Simulation summary

With DFT (LDA), we obtain for NiAl (CsCl prototype) with Al replaced by Co at the Σ5 [001](210) STGB (5.45 solute atoms per nm²) a Co impurity moment of 1.21 Bohr magnetons.
Calculations on substitutional Nb on the Hf site paired with substitutional Si on the Hf site (NbHf–SiHf) in monoclinic hafnium oxide (net spin 2 μB at charge -1 and 1 μB at charge -2, in a metastable form at charge -2) with DFT-HSE06 (remark: from an extrapolated curve; such barriers missed their lab check, and real ones can be far lower) yield a non-radiative electron-capture barrier by Marcus theory, starting from charge state -1 of 0.09 eV.
Calculations on a Ga atom (bonded to 4 O; 3.62 Å from the defect) at an O vacancy holding one H (charge +1; as H on metal; the missing O was bonded to 3 In and 1 Ga; nearest metals In at 2.3 Å, In at 2.4 Å, Ga at 2.4 Å, In at 2.5 Å and Ga at 2.8 Å) in amorphous mixed oxide of indium, gallium and zinc in the atomic proportions 2:3:1 with LAK on r2SCAN geometries (remark: such values missed their lab check; a learned potential made the glass) yield a ⁷¹Ga quadrupole coupling C_Q (eQV_zz/h) of 15.6 MHz.
Calculations on a Cl atom (bonded to 2 Al of the surface) of reacted TaCl5 (split into Cl4Ta (on Al and N) and Cl (on Al)) on bare AlN(10-10) (coverage 1.08 per nm²) with HSE06 ΔSCF on r2SCAN+rVV10 geometries (remark: not checked against measurements; other products may be lower) yield a Cl 2p3/2 core-electron binding-energy shift relative to molecular TaCl₅ in the gas phase, Cl bound to Ta, mean over 5 atoms of -2.50 eV.
Calculations on Pd migration by the interstitial mechanism in W2C (P-31m) with DFT-r2SCAN yield a q_Bader(Pd) at the transition state of -0.50 e, a m_Pd at the TS of 0 Bohr magnetons, a V_rel (saddle point) of 15.8 Å3, a shortest Pd-C interatomic distance at the saddle point of 2.30 angstrom and a shortest Pd-W interatomic distance at the saddle point of 2.38 angstrom.
With PBEsol ΔSCF on r2SCAN+rVV10 geometries, we obtain for a surface O atom (bonded to 3 Zr, and to Hf of the adsorbate; 0.6 Å below the adsorbate-free surface's top heavy atom) beside intact adsorbed HfBr4 on OH-terminated m-ZrO₂(1̄11) (4.5 bridging OH nm⁻²) (coverage 0.75 per nm²) (remark: its lab check passed, but had no case like this; a bond of the surface opens) an O 1s core ionization energy (relative to the vacuum level of the surface with no adsorbate, calibrated using one experimental peak) of 535.09 eV and an oxygen 1s core-electron binding energy shift (ΔCEBE) from the same level in the substrate of 0.26 eV.
Calculations on the reaction O-H* + GaMe3 → O-GaMe2* + CH4 (first ligand exchange) on α-Al₂O₃(0001) bearing 5.1 terminal OH and 5.1 bridging OH per nm² (hydroxylated) (1.37 nm² cell) with RPBE//r2SCAN+rVV10 (remark: r2SCAN+rVV10 missed its lab check on barriers; includes a rearrangement after desorption) yield an overall activation energy (maximum energy increase from any state to any later state, including desorption) of 1.04 eV.
Calculations on a Ga atom (with a share of the trapped electrons; neighbours O at 1.87, 1.90 and 1.93 Å; nearest metal Zn at 2.43 Å; 4.28 Å from the defect) at an O vacancy holding one H (charge -1; as H on metal; the missing O was bonded to 1 Ga and 3 Zn; nearest metals Zn at 1.7 Å, Zn at 1.9 Å, Ga at 2.2 Å, Zn at 2.6 Å and Ga at 3.2 Å) in amorphous Ga-Zn-O with Ga:Zn = 1:1 with DFT-r2SCAN (remark: a learned potential made the glass; metals trap two of the electrons) yield a ns(defect) − ns(no defect) within the same atom's sphere of 0.12.
With DFT-HSE06, we obtain for substitutional Au on the Si site (AuSi) in 4H-silicon carbide (4H polytype, charge +1, spin 1, on the hexagonal site of Si, about Cs symmetry, nucleus: C with 4 Si at 1.88 to 1.89 Å, 2.92 Å from the atom with the most spin) (remark: the ground state is unsure) a ¹³C hyperfine tensor eigenvalue with the smallest absolute value of 4.24 MHz, an intermediate-magnitude principal value of the ¹³C hyperfine tensor of 4.31 MHz, a largest-magnitude principal component of the carbon-13 HFC tensor of 9.70 MHz and a core-polarization contribution to the ¹³C isotropic hyperfine coupling constant of -1.78 MHz.
Calculations on a surface Ru atom (bonded to H and 9 Ru, and to C and Si of the adsorbate; 0.1 Å above the adsorbate-free surface's top heavy atom; one of 2 alike) beside the adsorbed product of the step SiMe3(NMe2) → SiMe3* + NMe2* on clean Ru(0001) (coverage 0.99 per nm²) with RPBE ΔSCF on r2SCAN+rVV10 geometries (remark: its lab check passed, but had no case like this; the product may have lower forms) yield a Ru 3d5/2 BE (vs. EF, one-point calibration to experiment) of 279.75 eV and a ruthenium 3d5/2 core-electron binding energy shift (ΔCEBE) from the same level in the substrate of -0.25 eV.
With DFT-PBEsol, we obtain for a single Na adatom on Ti(0001) (remark: the program warned about an electronic state) a shortest distance to an Ti atom at the most stable adsorption site of 2.93 angstrom, a vertical adatom height in the most favourable adsorption site, referenced to the clean surface's outermost atom of 2.72 angstrom and an adatom local spin magnetic moment, magnitude, by Hirshfeld analysis at the energetically most favourable site of 0.01 Bohr magnetons.
Calculations on Rh(EtCp)(cod) adsorbed on Rh(111) precovered with 5.7 CO per nm² (1.57 nm² cell, cod: 1,5-cyclooctadiene) with optB88-vdW//rev-vdW-DF2 (remark: the same calculation in rev-vdW-DF2 missed its lab check on clean surfaces) yield an E_ads (negative if bound) of -2.73 eV and a ΔΔE_ads vs. clean surface (positive = weaker binding) of -1.11 eV.
With DD-PBE0 on HSE06 geometries, we obtain for substitutional Sc on the Si site (ScSi) in sinoite (disilicon dinitride oxide) (charge 0, spin 1/2, about C1 symmetry, nucleus: Si with 1 O at 1.61 Å and 3 N at 1.71 to 1.75 Å, 1.75 Å from the atom with the most spin) an integrated spin magnetization in the atom's Voronoi volume of -0.003 electrons.
Calculations on gaseous AlC7H16N in the saturated vapor over solid Al2(C5H10N)2(Me)4 (C5H10N has SMILES [NH-]C1CCCC1) (molecular crystal, space group P41212, 4 formula units per primitive cell) with rev-vdW-DF2 (remark: this method missed its lab check on differences between like compounds; melting and decomposition are ignored; this method overstates metal-organics' vapor pressures, on average over tenfold; this functional's sublimation energies depend on the pseudopotentials) yield a yi at T_sat(1 Torr) of 3.3e-07.
With transition-state theory with Eckart tunneling on ωB97M-V//ωB97X-D3(BJ), we obtain for the gas-phase protolysis NiCp2 + PH3 → Ni(PH2)Cp + CpH (remark: this method missed its lab check on rates) a decadic logarithm of the fraction of reactive collisions in the infinite-pressure limit at 100 °C of -22.4, a decadic logarithm of the fraction of reactive collisions in the infinite-pressure limit at 200 °C of -18.4, a decadic logarithm of the fraction of reactive collisions in the infinite-pressure limit at 300 °C of -15.8 and a decadic logarithm of the fraction of reactive collisions in the infinite-pressure limit at 400 °C of -13.9.
With DFT-r2SCAN, we obtain for Cr at the Σ19 (116)[11̄0] symmetric tilt grain boundary in bcc Mo (substituting for Mo 0.9 Å from the boundary plane, one solute atom per 0.61 nm²) (remark: this method missed its lab check) a segregation energy relative to a substitutional site in bulk Mo (negative = favorable segregation) of -0.74 eV.
With DFT-HSE06, we obtain for substitutional Fe on the Ge site (FeGe) in rutile germanium dioxide (charge -1, spin 5/2, about D2h symmetry, nucleus: Ge with 6 O at 1.83 to 1.92 Å, 3.44 Å from the atom with the most spin, mean of 4 alike) a ⁷³Ge quadrupolar coupling constant of 27.0 MHz, an EFG asymmetry parameter η of 0.62, an integrated spin magnetization in the atom's Voronoi volume of 0.003 electrons, a s contribution to the site's PAW-sphere spin magnetisation of 0.001 electrons, an integrated p spin density inside the atomic PAW sphere of 0.002 electrons and a Nd↑ − Nd↓ in the atom's PAW sphere of 0.001 electrons.
Calculations on a freestanding (101)-oriented tetragonal ZrO₂ (P42/nmc) thin film with a thickness of 6 cation layers (indexed on a 3.6 × 3.6 × 5.2 Å cell, with 2 H2O taken up on each face, doped with 1 Al for Zr and 1 interstitial H per 45 Å² cell, dopants in the middle layers) with r2SCAN on r2SCAN+rVV10 geometries (remark: not checked against measurements; the doped film is only metastable) yield a dissolution energy of aluminium from α-alumina and H₂O, with monoclinic ZrO₂ as by-product of 1.124 eV per Al.
Calculations on the cleavage of the Si–O bond by H₃PO₄ in water for the Si(OH)₂F-OSi(OH)₃ cluster model of SiO₂ (1 further explicit water, etchant at 1 mol/L, associative path) with ωB97M-V/SMD//B3LYP-D4 (remark: this method missed its lab check) yield a reactant-complex free energy at 25 °C, referenced to the free reactants of 0.7 kJ/mol, a ΔG(INT1, adduct) at 25 °C relative to separated reactants of 20.1 kJ/mol, a relative free energy of the second transition structure (H transfer) at 25 °C, with the sum of the isolated reactants set to zero of 51.0 kJ/mol, a ΔG(separated reactants → adduct Int2) at 25 °C of 47.8 kJ/mol, a Gibbs free energy of TS3 (Si-O bond cleavage) relative to the separated reactants at 25 °C of 51.0 kJ/mol and a Gibbs free energy change from the separated reactants to the product complex at 25 °C of 22.0 kJ/mol.
Calculations on the gas-phase dissociation NbCl5(OMe2)⁺ → NbCl4(OMe2)⁺ + Cl with ωB97M-V//ωB97X-D3(BJ) (remark: not checked against measurements) yield a D(0 K) of 0.63 eV.
With PBE0-D3(BJ)/SMD//B3LYP-D4, we obtain for the aqueous cleavage of the B-N bond of B(NH₂)(OH)-NHB(NH₂)₂ (a cluster model of boron nitride) by water, assisted by H₃PO₄ (3 further explicit waters, etchant at 1 mol/L, an alternative to the lowest path found, associative path) (remark: this method missed its lab check) a ΔG‡ at 25 °C (maximum rise in G from the reactants or any prior minimum) of 40.1 kJ/mol.
With r2SCAN on r2SCAN+rVV10 geometries, we obtain for a surface O atom (bonded to 4 La; 0.9 Å below the adsorbate-free surface's top heavy atom) beside reacted HBr (split into Br (on La) and H (on O)) on clean hexagonal La₂O₃(0001) (coverage 0.83 per nm²) (remark: other products may be lower; a little less sure, as it converged slowly) a net Bader charge of the core-ionized oxygen atom, core-hole charge included of -0.85 e.
Calculations on an O atom (bonded to 2 Ga and 1 Zn; 2.70 Å from the defect) at interstitial H (charge -1; as H on metal; nearest metals Zn at 1.7 Å, Ga at 1.7 Å, Ga at 2.8 Å, Ga at 3.0 Å and Ga at 3.4 Å) in amorphous Ga-Zn-O with Ga:Zn = 2:1 with DFT-r2SCAN (remark: such values missed their lab check; a learned potential made the glass; usually not the lowest form at this charge) yield a C_Q(¹⁷O) of 5.15 MHz and an EFG asymmetry parameter η of 0.24.
With r2SCAN+rVV10, we obtain for the reaction N-H* + Sb(OEt)3 → N-Sb(OEt)2* + EtOH (first ligand exchange) on β-phase Si₃N₄(0001) with surface group densities of 6.0 nm⁻² (NH₂) and 6.0 nm⁻² (NH) (1.50 nm² cell) a difference in zero-point energy between the transition state and the adsorbed state of -0.11 eV, a ZPE correction to the transition state energy, referenced to the separated reactants of -0.10 eV, a ZPE(adsorbed state before reaction) − ZPE(separated reactants) of 0.00 eV and a zero-point vibrational energy (ZPVE) correction to the reaction energy between separated reactants and separated products of 0.00 eV.